Ge₅Si₁₁ (space group P1) | r2SCANh | calculated energy band gap: 1.14 eV
Y₅UN₆ (space group C2/m) | DFT-PBEsol | compression modulus: 181 GPa
VSi₂O₆ (space group C2/c) | r2SCAN+U | cell volume per atom: 11.4 Å3/atom
RuNbO4 (space group I41md) | r2SCAN+rVV10 | site magnetic moment (max.): 0.59 μB | μ0M: 0.18 T | absolute spin polarisation at the Fermi level: 99 % | lowest energy among non-FM spin configurations, referenced to FM: 4 meV per magnetic atom
SbB₃O₆ (201̄) (space group C2) | DFT-r2SCAN | IP: 7.77 eV
(NH₄)₂TiCl₆ (space group Fm3̄m) | r2SCAN+rVV10 | calculated density: 2.13 g cm⁻³ | energy above the convex hull of competing phases: -30 meV per atom | cohesion energy: 3.49 eV per atom
β-NaFeO2-type CdGeN₂ | G0W0 with spin-orbit coupling | calculated energy band gap: 2.26 eV
MAX-phase Ti₂AlN (101̄1) | DFT-r2SCAN | surface energy per unit area: 2.09 J/m2
Zn7Be8RhS16 (space group P1) | DFT-r2SCAN (remark: the magnetic order is undecided) | site magnetic moment (max.): 1.54 μB | μ0M: 0.06 T | lowest energy among non-FM spin configurations, referenced to FM: -4 meV per magnetic atom
RaNbO₂N (100) (space group P4/mmm), atoms: as cut | r2SCAN+rVV10 | ionization potential (semilocal DFT): 2.82 eV | χ (semilocal DFT): 2.57 eV
Rh₅AgZn₆ (100) (space group Immm) | DFT-r2SCAN | WF: 4.74 eV
ScHf5N4 (space group C2/m), interstitial O | DFT-r2SCAN (remark: with one N atom pushed out of its site, with the framework broken) | interstitial oxygen binding energy: 5.61 eV